| crystal | space group | case | functional | remark | EA [eV] |
|---|---|---|---|---|---|
| Cu2ZnO4 | Fd-3m | (311) surface, ending in 3 O over O, from the bulk band edges | r2SCAN | - | 6.52 |
| Ca$_6$HfO$_8$(210) surface | Fm$\bar{3}$m | terminated by O over 2 Ca (out of Ca$_2$HfO$_2$) and O, from the bulk band edges | HSE06 | - | -0.40 |
| hexagonal neodymium phosphate(10$\bar{1}$0) surface | - | terminated by 2 O over NdP, from the bulk band edges | r2SCAN | 4f levels left out | 1.80 |
| BeB12C2 | R-3m | (10-14) surface, ending in half a plane of Be over 3 B, from the bulk band edges | HSE06 | - | 4.80 |